[PBEsol] Cd2Zn3S3Se2 [Immm, no. 71] (remark: doubtful: the cell and its end members may not have kept one structure): alloy formation enthalpy from the Immm parent compounds Cd5S3Se2 and Zn5S3Se2 = 29.42 meV per atom